First-principles data

1. AuCu2AlS4 (space group I-42m): HSE06 density of states N(E) averaged over approximately EF ± 0.4 eV 0.482 states/eV per atom
2. L12 Pt3Cr, Hf dopant on a Cr site, 1 in 8: HSE06 density of states N(E) averaged over approximately EF ± 0.4 eV 0.724 states/eV per atom, spin polarisation near the Fermi level 36.56 %, net spin magnetization integrated over the cell 20.29 μ_B, largest local spin magnetic moment μ_spin 3.408 μ_B
3. Cu3NiRuCo2 (space group Amm2): PBEsol+DMFT largest local d moment surviving at long times in the paramagnet 0.712 μ_B, largest unscreened (instantaneous) d-shell local moment 1.603 μ_B, mass enhancement m*/m 1.644
4. AlRbSbH (space group R3m), neutral H-site vacancy, 32-atom cell, from the pure elements: PET-OMat-S (machine-learned potential) E_form 1.05 eV
5. Ga2Ti2O7 (space group P21/c), (010) surface, 4.9 Å film: r2SCAN E_surf 0.82 J/m^2
6. Nb3S5 (space group P1), Ta dopant on a Nb site (site 3 of 6), 1 in 12: r2SCAN energy of substitution 0.17 eV
7. Cu2Ti4O (space group Fd-3m), Zr dopant on a Ti site (6-fold site), 1 in 16: PBEsol+DMFT largest local d moment surviving at long times in the paramagnet 0.437 μ_B, largest unscreened (instantaneous) d-shell local moment 1.686 μ_B
8. GeTe2 (germanium ditelluride) (space group C2/c), (001) surface plane, 20.1 Å film: r2SCAN+D3(BJ)-ATM+SOC (remark: doubtful: it includes the strain energy of another functional's geometry) E_surf 0.47 J/m^2
9. AgVO3 (silver vanadium trioxide) (space group P1), Hg dopant on an Ag site (site 2 of 4), 1 in 8: PBEsol (remark: doubtful: it relaxed to a cell whose proportions differ from the given one's by over 8%) energy of substitution 0.53 eV
10. MgNd2TiO6 (space group P21/c): PBEsol min. internuclear distance 1.951 Å
11. ordered In0.5Al0.5P0.5Sb0.5 (space group P3m1), neutral In-site vacancy, 36-atom cell: r2SCAN density of states N(E) averaged over approximately EF ± 0.4 eV 0.169 states/eV per atom
12. Al3AuRh2Zr3 (space group P-62m), (10-10) surface plane, 12.5 Å film: r2SCAN E_vac − EF 3.91 eV
13. Sn3Sr2O8 (space group C2/m), (110) surface plane, 16.7 Å film: HSE06 conduction band minimum below the vacuum level 2.86 eV
14. zinc-blende tin monocarbide, neutral C-on-Sn antisite defect, 32-atom cell, C-rich: AM05 (remark: doubtful: it includes the strain energy of another functional's geometry) E_form 5.35 eV
15. Pt3PdGe2 (space group Pmc21), neutral Pd-on-Ge antisite defect (next to 4 Pd and 5 Pt), 24-atom cell: r2SCAN average outward movement of the atoms coordinating the defect site 0.115 Å, maximum change in position of a host atom 0.330 Å
16. Ru3Ta2 (space group I4/mmm): PET-MAD-S 1.6 (machine-learned potential) formation enthalpy -0.36 eV atom⁻¹